DFT results

| crystal | space group | case | method | remark | result |
|---|---|---|---|---|---|
| bare ruthenium (0001) substrate | - | band of the symmetric C-H stretch of CH3 bonded to N (4 modes per cell) at the reacting site after the step Hf(NMe2)4 → Hf(NMe2)3* + NMe2*, lateral cell size 1.0 nm² | rev-vdW-DF2 | not checked against measurements; the product may have lower forms | infrared intensity (per cell, field normal to the surface) 73 km/mol |
| Al | Fm-3m, no. 225 | substitutional Ti-P pair (both on Al sites), 108-site cell, d_pair = 4.66 Å, site-to-site distance 4.88 Å, 2 host neighbors in common | RPBE on rescaled r2SCAN geometries | the same calculation in r2SCAN missed its lab check on indium's pairs in Cu and Ag | binding energy (positive if they attract) 0.060 eV |
| rutile SnO2 | - | Zn dopant on a Sn site (Zn_Sn), net magnetization 1 μB (q = -1), 0 μB (q = -2) | r2SCAN + one-dimensional multiphonon theory with HSE06 coupling | from an extrapolated curve; near or past the s-wave limit, so it only shows fast capture; such values missed their lab check badly, and real capture can be far faster | direct multiphonon capture cross-section at 300 K (hole capture at charge -2) 2.6e-13 cm² |
| InP | F-43m, no. 216 | ordered alloy with Mg substituting for 1 of 8 In atoms, charge-neutral In7MgP8 cell with F-43m symmetry, under [111] uniaxial tensile stress, remaining stresses zero | GGA-PBEsol | - | true tensile stress (at 15% tensile strain) 11.6 GPa; true tensile stress (at 16.9% tensile strain) 12.0 GPa; true tensile stress (at 17.5% tensile strain) 12.0 GPa; true tensile stress (at 18.1% tensile strain) 11.9 GPa; true tensile stress (at 18.8% tensile strain) 11.3 GPa; true tensile stress (at 20% tensile strain) 7.98 GPa |
| GaN(10-10) with one OH on each top Ga and one H on each top N, after adsorption of 8.1 HF per nm² | - | lateral cell area of 0.99 nm² | r2SCAN+rVV10 | a rebuilt layer, which a real surface needn't reach | mean Bader charge before the modification (surface O bonded to 1 H of the added atoms) -1.26 e; mean Bader charge after the modification (surface O bonded to 1 H of the added atoms) -1.24 e |
| low-cristobalite SiO2(101) carrying 4.9 single (Q³) SiOH groups per 100 Å² | - | reaction O-Al(NMe2)2* + NH3 → O-Al(NH2)(NMe2)* + HNMe2 (co-reactant's ligand exchange; following O-H* + Al(NMe2)3 → O-Al(NMe2)2* + HNMe2; the grafted Al is bonded to one O and one OH of the surface), periodic cell with a 1.63 nm² cross section | r2SCAN+rVV10 | this method missed its lab check on barriers; a higher saddle may lie on the way; the saddle covers only a later part of the step; the saddle covers only part of the step | reverse barrier (from the adsorbed products) 0.16 eV |
| F interstitial at the (11-21) twin boundary in WC-type TaN | - | most energetically favourable interstice, solute density of one atom per 0.66 nm² | r²SCAN | not checked against measurements | segregation energy from an interstitial site in bulk TaN (negative if bound) -1.11 eV |
| amorphous mixed oxide of indium, gallium and zinc in the atomic proportions 2:3:1 | - | Ga atom (bonded to 5 O at 1.90 to 2.00 Å), quenched, defect-free, sample ID 4 | HSE06 on r2SCAN geometries | such values missed their lab check; a learned potential made the glass | quadrupole coupling C_Q of ⁷¹Ga -16.2 MHz |
| H diffusion toward the bulk at the Pd(111) surface | - | 10.1 H/nm² (6/cell), weakest-bound adatom, surface → subsurface (≤ 2.15 Å deep), most stable site of each, rest on the surface | BEEF-vdW on rescaled rev-vdW-DF2 geometries | not checked against measurements | overall barrier (without zero-point energy) 0.34 eV |
| (Ca, Ti) co-doped layered hexagonal Al0.67Sc0.33N with 4.17% Ca and 4.17% Ti on the cation sites, layers held flat | - | zero stress, one Al28Sc16Ti2Ca2N48 special quasirandom structure (SQS) | r2SCAN+rVV10 | - | effective coordination number of Al 4.5; mean bond length of Al 1.982 Å; effective coordination number of Sc 4.8; mean bond length of Sc 2.117 Å; effective coordination number of Ti 4.8; mean bond length of Ti 2.008 Å |
| Fe solute atom at the [001] symmetric tilt Σ5 (310) grain boundary in face-centred cubic Cu | - | one segregated atom for every 0.81 nm² of boundary | GGA-PBEsol | the same calculation in r2SCAN missed its lab check | segregation energy from a substitutional site in bulk Cu (negative if bound) (most stable site) -0.11 eV |
| InAs | F-43m | in hydrostatic tension | GGA-PBEsol | - | hydrostatic tensile stress (at 12% mean linear strain) 8.29 GPa; hydrostatic tensile stress (at 14% mean linear strain) 8.39 GPa; hydrostatic tensile stress (at 16% mean linear strain) 8.34 GPa; hydrostatic tensile stress (at 18% mean linear strain) 8.17 GPa |
| protonolysis intermediate (SiCl(CH3)3 + PH3 → CH3Si(CH3)2PH2 + HCl, gas phase) | - | spin multiplicity 1, reacting bonds limited to the existing H-P and the new Si-P | PBE0-D3(BJ)//ωB97X-D3(BJ) | not checked against measurements | enthalpy at 298 K relative to the separated reactants 106.0 kJ/mol |
| isolated Na adatom on the clean p(2×2) buckled-dimer Ge(100) surface | - | - | rev-vdW-DF2 | the same calculation in r2SCAN+rVV10 missed its lab check on barriers; it lies within the top layers, so is no ordinary adatom | hopping diffusion barrier in the easiest direction 0.042 eV; hopping diffusion barrier in the second easiest direction 0.234 eV |
| amorphous In-Ga-O with In:Ga = 1:5 | - | Ga atom (bonded to 4 O at 1.83 to 1.89 Å), quenched, defect-free, sample ID 7 | HSE06 on r2SCAN geometries | such values missed their lab check; a learned potential made the glass | quadrupole coupling C_Q of ⁷¹Ga -15.5 MHz |
| amorphous In-Zn-O with In:Zn = 1:1 | - | In atom (bonded to 6 O; 3.34 Å from the defect) at interstitial H (charge -1; as a hydroxyl; nearest metals In at 2.5 Å, In at 2.5 Å, In at 2.7 Å, Zn at 2.8 Å and In at 2.9 Å) | HSE06 on r2SCAN geometries | such values missed their lab check, which had only other elements; a learned potential made the glass; it may ionize in a larger cell; metals trap two of the electrons, and in HSE06 such forms are almost never as stable as charge +1 | quadrupole coupling C_Q of ¹¹⁵In 157 MHz |